DFT results

Hf<sub>12</sub>TiN<sub>7</sub> (R-3, no. 148), native nitrogen interstitial (N<sub>i</sub>) | r2SCAN meta-GGA | single-atom nitrogen binding energy in the host: 4.14 eV | relaxation volume Ω<sub>rel</sub> of an interstitial nitrogen atom: 0.0 Å3 | M<sub>tot</sub>(host cell + one N atom) − M<sub>tot</sub>(host cell): 0.00 Bohr magnetons
Ba<sub>2</sub>Sc<sub>2</sub>O<sub>5</sub> (Pbam, no. 55), nitrogen at an interstitial site (N<sub>i</sub>) | r2SCAN meta-GGA | single-atom nitrogen binding energy in the host: -3.04 eV | relaxation volume Ω<sub>rel</sub> of an interstitial nitrogen atom: 10.8 Å3 | M<sub>tot</sub>(host cell + one N atom) − M<sub>tot</sub>(host cell): 1 Bohr magnetons